Computed values

tetragonal intermetallic RuPdNi2 (#123) by PET-OMat-S (machine-learned potential) => lowest q = 0 optical phonon frequency ν_opt (minus sign if imaginary) 133.7 cm⁻¹
rhombohedral intermetallic MoZn2 (#166) by PBEsol => lowest q = 0 optical phonon frequency ν_opt (minus sign if imaginary) 96.86 cm⁻¹
rhombohedral intermetallic Ta2V3Mo (#166) by HSE06 => lowest q = 0 optical phonon frequency ν_opt (minus sign if imaginary) 161.5 cm⁻¹
tetragonal intermetallic MgScGa2 (#123) by AM05 => lowest q = 0 optical phonon frequency ν_opt (minus sign if imaginary) 98.48 cm⁻¹
delafossite CuInO2 (R-3m), +2.4% shear strain between [0001] and [1-100] by r2SCAN => lowest q = 0 optical phonon frequency ν_opt (minus sign if imaginary) 126.8 cm⁻¹
tetragonal intermetallic InMg5 (#123) by HSE06 => lowest q = 0 optical phonon frequency ν_opt (minus sign if imaginary) 57.22 cm⁻¹
CaIrSn (P4/nmm) by MACE-MPA-0 (machine-learned potential) => lowest q = 0 optical phonon frequency ν_opt (minus sign if imaginary) 72.93 cm⁻¹
tetragonal Ni5SbTe2 (#139), P = 2 GPa by rVV10 => lowest q = 0 optical phonon frequency ν_opt (minus sign if imaginary) 66.45 cm⁻¹